First-principles data

A freestanding sheet of SnNbS$_{4}$ (space group P2/m) (4 layers thick) was studied in PBE+D3(BJ), where its E$_{vac}$ − E$_{F}$ equals 5.73 eV.

Within SCAN, a neutral gallium-on-antimony antisite (next to 2 Ga and 2 In) in Ga$_{2}$InSb$_{3}$ (space group Cm) (supercell size: 30 atoms) is found to have a calculated energy gap between occupied and unoccupied states of 0.000 eV.

Within r2SCAN meta-GGA, In substituting for Bi (site 1 of 3) in PtBi2 (space group P31m) (1 in 18) is found to have a DOS near E$_{F}$ (about ±0.4 eV) of 0.396 states/eV per atom.

Sn$_{4}$Se$_{3}$S$_{5}$ (space group Cm) was studied in MACE-MPA-0+D3(BJ) (machine-learned potential) (remark: without LO-TO splitting), where its highest optical phonon frequency at Γ equals 301 cm⁻¹.

The (001) surface of MgTa2O6 (space group P42/mnm) (18.4 Å film) was studied in DFT (PBEsol), where its surface energy σ equals 2.24 J m⁻².

Within DFT (PBE), the (001) facet of zirconium titanate (ZrTiO$_{4}$) (space group P2$_{1}$) (5.1 Å thick) is found to have an IP of 4.50 eV.

Within revPBE, the (11-20) surface of Al2AsBi (space group R3m) (6.3 Å film) is found to have an E$_{vac}$ − E$_{F}$ of 4.66 eV.

Within optB88-vdW, a neutral silicon-on-tantalum antisite in TaSiAs (space group P4/nmm) (supercell size: 24 atoms) is found to have a DOS near E$_{F}$ (about ±0.4 eV) of 0.306 states/eV per atom.